Simulation summary

hybrid DFT (HSE06) gives Au7P10I (P-62m, No. 189) a calculated minimum vertical gap between the valence and conduction bands of 1.18 eV, a calculated band gap including spin-orbit coupling of 0.98 eV and a calculated spin-orbit-corrected direct band-gap energy of 1.07 eV.
hybrid DFT (HSE06) predicts that Mo(PO4)2 (P-3m1) has a calculated minimum vertical gap between the valence and conduction bands of 2.24 eV and a calculated band gap including spin-orbit coupling of 2.21 eV.
hybrid DFT (HSE06) predicts that NaHg2IO6 (R-3, No. 148) has a calculated minimum vertical gap between the valence and conduction bands of 2.10 eV, a calculated band gap including spin-orbit coupling of 2.02 eV and a calculated spin-orbit-corrected direct band-gap energy of 2.02 eV.
hybrid DFT (HSE06) predicts that YNpCl6 (C2) has a calculated minimum vertical gap between the valence and conduction bands of 3.62 eV.
r²SCAN+rVV10 gives K5AuP2 (P63/mmc, No. 194) a calculated minimum vertical gap between the valence and conduction bands of 0.91 eV and a calculated band gap including spin-orbit coupling of 0.84 eV.
r²SCAN+U predicts that Hg3Ni3PdO8 (C2/m) has a calculated minimum vertical gap between the valence and conduction bands of 0.83 eV and a calculated band gap including spin-orbit coupling of 0.71 eV.
hybrid DFT (HSE06) predicts that C4H6O2N2 (P21/c, No. 14) has a calculated minimum vertical gap between the valence and conduction bands of 6.19 eV and a calculated band gap including spin-orbit coupling of 5.85 eV.
hybrid DFT (HSE06) gives AgSbF7 (Pnma, No. 62) a calculated minimum vertical gap between the valence and conduction bands of 2.97 eV and a calculated band gap including spin-orbit coupling of 2.86 eV.
GW (G0W0@r²SCAN) gives sodium metasilicate (Cmc21, No. 36) a calculated minimum vertical gap between the valence and conduction bands of 7.91 eV, a VBM quasiparticle weight Z of 0.80 and a quasiparticle residue at the bottom of the conduction band of 0.88.
hybrid DFT (HSE06) predicts that C18H13Cl2N3OS (P-1, No. 2) has a calculated minimum vertical gap between the valence and conduction bands of 3.65 eV and a calculated band gap including spin-orbit coupling of 3.65 eV.
hybrid DFT (HSE06) gives CoMnGaO4 (P4122, No. 91) a calculated minimum vertical gap between the valence and conduction bands of 1.96 eV.
hybrid DFT (HSE06) predicts that NbS2Br2 (P-1) has a calculated minimum vertical gap between the valence and conduction bands of 2.47 eV and a calculated band gap including spin-orbit coupling of 2.43 eV.
hybrid DFT (HSE06) predicts that MgZnCo4S8 (F-43m) has a calculated minimum vertical gap between the valence and conduction bands of 2.61 eV and a calculated band gap including spin-orbit coupling of 1.81 eV.
hybrid DFT (HSE06) gives UNb2O7 (Cmcm, No. 63) a calculated minimum vertical gap between the valence and conduction bands of 1.68 eV.
hybrid DFT (HSE06) gives BaMn2Si2O7 (C2/c, No. 15) a calculated minimum vertical gap between the valence and conduction bands of 4.18 eV.
GW (G0W0@r²SCAN) gives nickel orthoborate kotoite a calculated minimum vertical gap between the valence and conduction bands of 4.89 eV, a calculated band gap including spin-orbit coupling of 4.78 eV, a VBM quasiparticle weight Z of 0.72 and a quasiparticle residue at the bottom of the conduction band of 0.67.